First-principles data

derived from AMSET without the carriers' screening of phonons (r²SCAN's bands fitted to HSE06's, with spin-orbit coupling), and from the phonons' Boltzmann equation (r²SCAN) run on TlIn3S3 [Pnnm], temperature: 300 finished: peak n-type ZT at 600 K with the lattice thermal conductivity scaled from 300 K = 0.52
derived from AMSET without the carriers' screening of phonons (r²SCAN's bands fitted to HSE06's, with spin-orbit coupling), and from the phonons' Boltzmann equation (r²SCAN+rVV10) run on Mg2As2Te2Se3 [P-3m1], temperature: 300 finished: peak n-type ZT at 600 K with the lattice thermal conductivity scaled from 300 K = 0.71
derived from AMSET without the carriers' screening of phonons (r²SCAN's bands fitted to HSE06's, with spin-orbit coupling), and from the phonons' Boltzmann equation (r²SCAN+rVV10) run on orthorhombic BaCdZnSb2 [Pnma], temperature: 300 finished: peak n-type ZT at 600 K with the lattice thermal conductivity scaled from 300 K = 1.33
derived from AMSET without the carriers' screening of phonons (r²SCAN's bands fitted to HSE06's, with spin-orbit coupling), and from the phonons' Boltzmann equation (r²SCAN) run on marcasite-type RuAs2 [Pnnm] finished: peak n-type ZT at 600 K with the lattice thermal conductivity scaled from 300 K = 0.090
derived from AMSET without the carriers' screening of phonons (r²SCAN's bands fitted to HSE06's, with spin-orbit coupling), and from the phonons' Boltzmann equation (r²SCAN) run on tetragonal CuAu2TaTe4 [P-42m], temperature: 300 finished: peak n-type ZT at 600 K with the lattice thermal conductivity scaled from 300 K = 0.96
derived from AMSET without the carriers' screening of phonons (r²SCAN's bands fitted to HSE06's, with spin-orbit coupling), and from the phonons' Boltzmann equation (r²SCAN+rVV10) run on tetragonal Tl2InGaTe4 [P4/nbm] finished: peak n-type ZT at 600 K with the lattice thermal conductivity scaled from 300 K = 1.92
derived from AMSET without the carriers' screening of phonons (r²SCAN's bands fitted to HSE06's, with spin-orbit coupling), and from the phonons' Boltzmann equation (r²SCAN+rVV10) run on trigonal BaCu2GeSe4 [P3_121] finished: peak n-type ZT at 600 K with the lattice thermal conductivity scaled from 300 K = 0.56
derived from AMSET without the carriers' screening of phonons (r²SCAN's bands fitted to HSE06's, with spin-orbit coupling), and from the phonons' Boltzmann equation (r²SCAN) run on Ce2CdN2Se2 [P42/nmc] finished: peak n-type ZT at 600 K with the lattice thermal conductivity scaled from 300 K = 0.030
derived from AMSET without the carriers' screening of phonons (r²SCAN's bands fitted to HSE06's, with spin-orbit coupling), and from the phonons' Boltzmann equation (r²SCAN+rVV10) run on Hg2GeTe4 [I-4], temperature: 300 finished: peak n-type ZT at 600 K with the lattice thermal conductivity scaled from 300 K = 0.58
derived from AMSET without the carriers' screening of phonons (r²SCAN's bands fitted to HSE06's, with spin-orbit coupling), and from the phonons' Boltzmann equation (r²SCAN+rVV10) run on rhombohedral InGaTe2 [R3m], temperature: 300 finished: peak n-type ZT at 600 K with the lattice thermal conductivity scaled from 300 K = 0.41
derived from AMSET without the carriers' screening of phonons (r²SCAN's bands fitted to HSE06's, with spin-orbit coupling), and from the phonons' Boltzmann equation (r²SCAN) run on monoclinic CuGe2P3 [Cc], temperature: 300 finished: peak n-type ZT at 600 K with the lattice thermal conductivity scaled from 300 K = 0.14
derived from AMSET without the carriers' screening of phonons (r²SCAN's bands fitted to HSE06's, with spin-orbit coupling), and from the phonons' Boltzmann equation (r²SCAN+rVV10) run on orthorhombic CuPdSe2Cl [Pnma], temperature: 300 finished: peak n-type ZT at 600 K with the lattice thermal conductivity scaled from 300 K = 0.43
derived from AMSET without the carriers' screening of phonons (r²SCAN's bands fitted to HSE06's, with spin-orbit coupling), and from the phonons' Boltzmann equation (r²SCAN) run on MgZn2P2 [P-3m1], temperature: 300 finished: peak n-type ZT at 600 K with the lattice thermal conductivity scaled from 300 K = 0.62
derived from AMSET without the carriers' screening of phonons (r²SCAN's bands fitted to HSE06's, with spin-orbit coupling), and from the phonons' Boltzmann equation (r²SCAN+rVV10) run on monoclinic BaSe2 [C2/c], temperature: 300 finished: peak n-type ZT at 600 K with the lattice thermal conductivity scaled from 300 K = 1.48
derived from AMSET without the carriers' screening of phonons (r²SCAN's bands fitted to HSE06's, with spin-orbit coupling), and from the phonons' Boltzmann equation (r²SCAN+rVV10) run on cubic CdTe2 [Pa-3], temperature: 300 finished: peak n-type ZT at 600 K with the lattice thermal conductivity scaled from 300 K = 1.36
derived from AMSET without the carriers' screening of phonons (r²SCAN's bands fitted to HSE06's, with spin-orbit coupling), and from the phonons' Boltzmann equation (r²SCAN+rVV10) run on RaCd2Sb2 [Pnma], temperature: 300 finished: peak n-type ZT at 600 K with the lattice thermal conductivity scaled from 300 K = 1.33
derived from AMSET without the carriers' screening of phonons (r²SCAN's bands fitted to HSE06's, with spin-orbit coupling), and from the phonons' Boltzmann equation (r²SCAN) run on tetragonal ZnAl2GeSb4 [I-42m], temperature: 300 finished: peak n-type ZT at 600 K with the lattice thermal conductivity scaled from 300 K = 0.21
derived from AMSET without the carriers' screening of phonons (r²SCAN's bands fitted to HSE06's, with spin-orbit coupling), and from the phonons' Boltzmann equation (r²SCAN+rVV10) run on tetragonal Zn2GeTe4 [I-4], temperature: 300 finished: peak n-type ZT at 600 K with the lattice thermal conductivity scaled from 300 K = 0.37
derived from AMSET without the carriers' screening of phonons (r²SCAN's bands fitted to HSE06's, with spin-orbit coupling), and from the phonons' Boltzmann equation (r²SCAN+rVV10) run on monoclinic PbSnSe2 [P2_1/c], temperature: 300 finished: peak n-type ZT at 600 K with the lattice thermal conductivity scaled from 300 K = 0.96
derived from AMSET without the carriers' screening of phonons (r²SCAN's bands fitted to HSE06's, with spin-orbit coupling), and from the phonons' Boltzmann equation (r²SCAN+rVV10) run on perovskite BaZrS3 [Pnma] finished: peak n-type ZT at 600 K with the lattice thermal conductivity scaled from 300 K = 0.54
derived from AMSET without the carriers' screening of phonons (r²SCAN's bands fitted to HSE06's, with spin-orbit coupling), and from the phonons' Boltzmann equation (r²SCAN) run on GaSbTe [Pnma], temperature: 300 finished: peak n-type ZT at 600 K with the lattice thermal conductivity scaled from 300 K = 0.53
derived from AMSET without the carriers' screening of phonons (r²SCAN's bands fitted to HSE06's, with spin-orbit coupling), and from the phonons' Boltzmann equation (r²SCAN+rVV10) run on monoclinic Pb7Bi4Se13 [C2/m] finished: peak n-type ZT at 600 K with the lattice thermal conductivity scaled from 300 K = 0.36
derived from AMSET without the carriers' screening of phonons (r²SCAN's bands fitted to HSE06's, with spin-orbit coupling), and from the phonons' Boltzmann equation (r²SCAN) run on monoclinic NaLi2BaYCd2Sb4 [P2_1/m], temperature: 300 finished: peak n-type ZT at 600 K with the lattice thermal conductivity scaled from 300 K = 0.9
derived from AMSET without the carriers' screening of phonons (r²SCAN's bands fitted to HSE06's, with spin-orbit coupling), and from the phonons' Boltzmann equation (r²SCAN) run on Ag2Ga2TeS3 [C2] finished: peak n-type ZT at 600 K with the lattice thermal conductivity scaled from 300 K = 0.58
derived from AMSET without the carriers' screening of phonons (r²SCAN's bands fitted to HSE06's, with spin-orbit coupling), and from the phonons' Boltzmann equation (r²SCAN+rVV10) run on orthorhombic CuSbTe2 [Pnma], temperature: 300 finished: peak n-type ZT at 600 K with the lattice thermal conductivity scaled from 300 K = 1.56
derived from AMSET without the carriers' screening of phonons (r²SCAN's bands fitted to HSE06's, with spin-orbit coupling), and from the phonons' Boltzmann equation (r²SCAN+rVV10) run on monoclinic Cd4Sb3As [P2_1], temperature: 300 finished: peak n-type ZT at 600 K with the lattice thermal conductivity scaled from 300 K = 1.76
derived from AMSET without the carriers' screening of phonons (r²SCAN's bands fitted to HSE06's, with spin-orbit coupling), and from the phonons' Boltzmann equation (r²SCAN) run on cubic Sc4C3 [I-43d] finished: peak n-type ZT at 600 K with the lattice thermal conductivity scaled from 300 K = 0.18
derived from AMSET without the carriers' screening of phonons (r²SCAN's bands fitted to HSE06's, with spin-orbit coupling), and from the phonons' Boltzmann equation (r²SCAN) run on rhombohedral Cu3Au3Ta2Te8 [R3m], temperature: 300 finished: peak n-type ZT at 600 K with the lattice thermal conductivity scaled from 300 K = 0.84
derived from AMSET without the carriers' screening of phonons (r²SCAN's bands fitted to HSE06's, with spin-orbit coupling), and from the phonons' Boltzmann equation (r²SCAN+rVV10) run on antimonselite (Sb2Se3), temperature: 300 finished: peak n-type ZT at 600 K with the lattice thermal conductivity scaled from 300 K = 0.77
derived from AMSET without the carriers' screening of phonons (r²SCAN's bands fitted to HSE06's, with spin-orbit coupling), and from the phonons' Boltzmann equation (r²SCAN+rVV10) run on monoclinic Pd3As2Se4 [C2/c], temperature: 300 finished: peak n-type ZT at 600 K with the lattice thermal conductivity scaled from 300 K = 0.54
derived from AMSET without the carriers' screening of phonons (r²SCAN's bands fitted to HSE06's, with spin-orbit coupling), and from the phonons' Boltzmann equation (r²SCAN+rVV10) run on NbTe3Br [C2/c], temperature: 300 finished: peak n-type ZT at 600 K with the lattice thermal conductivity scaled from 300 K = 0.43
derived from AMSET without the carriers' screening of phonons (r²SCAN's bands fitted to HSE06's, with spin-orbit coupling), and from the phonons' Boltzmann equation (r²SCAN+rVV10) run on orthorhombic WMoTeSe3 [Pmn2_1], temperature: 300 finished: peak n-type ZT at 600 K with the lattice thermal conductivity scaled from 300 K = 0.29